Simulation summary

orthorhombic NiCuZn2 in Pmmn, orthorhombic by DFT (r2SCAN) => net moment 0.00 μB per atom
trigonal Li4Ta4O9 in P-31m, trigonal by DFT (r2SCAN) => net moment 0.00 μB per atom
orthorhombic Ti2O3 (titanium(III) oxide) in Immm, orthorhombic by r²SCAN+U => net moment 0.00 μB per atom
Cs2Na10Pt13Cu6Au4 in C2/m by DFT (r2SCAN) => net moment 0.00 μB per atom
Zr5Ge4 in P41212 by DFT (r2SCAN) => net moment 0.00 μB per atom
tetragonal Cs4BaCaH8 in P4/nmm, tetragonal by DFT (r2SCAN) => net moment 0.00 μB per atom
TlTa6W2Si8N20 in P-6m2 by DFT-PBEsol => net moment 0.00 μB per atom
trigonal CsSc2S3 in P-3m1, trigonal by r²SCAN+rVV10 => net moment 0.00 μB per atom
Lu14YAgBi16O48 in P1 by r²SCANh => net moment 0.00 μB per atom
Ca2AgN in Cmcm by DFT-PBEsol => net moment 0.00 μB per atom
Nb12TlInSi4C6 in P-6 by DFT (r2SCAN) => net moment 0.00 μB per atom
monoclinic Rb8OsMo7Sb8O48 in Cm, monoclinic by HSEsol (remark: the magnetic order is undecided) => net moment 0.03 μB per atom
hexagonal HgGe10 in P6/mmm, hexagonal by r²SCAN+rVV10 => net moment 0.00 μB per atom
trigonal Ta12HgGa3SnC8 in P3m1, trigonal by DFT (r2SCAN) => net moment 0.00 μB per atom
pilsenite (Bi4Te3) by r²SCAN+rVV10 => net moment 0.00 μB per atom
Mg2TaRu in P4/nmm by DFT (r2SCAN) => net moment 0.00 μB per atom
LaSc7In8F48 in R-3 by r²SCAN0 => net moment 0.00 μB per atom
orthorhombic GeMoO4 in P21212, orthorhombic by r²SCAN+U => net moment 0.00 μB per atom
orthorhombic GaSnF7 in Imma, orthorhombic by DFT (r2SCAN) => net moment 0.00 μB per atom
monoclinic CrWO6 in P21/c, monoclinic by r²SCAN+rVV10 => net moment 0.00 μB per atom
triclinic Li11Ti5O16 in P-1, triclinic by DFT (r2SCAN) (remark: the magnetic order is undecided) => net moment 0.03 μB per atom
cubic perovskite CaNiH3 by DFT (r2SCAN) => net moment 0.00 μB per atom
LiCa2IBr2ClF in P-1 by r²SCAN+rVV10 => net moment 0.00 μB per atom
orthorhombic Y2Sc2O4(OH)2Se in Cmmm, orthorhombic by vdW-DF-cx => net moment 0.00 μB per atom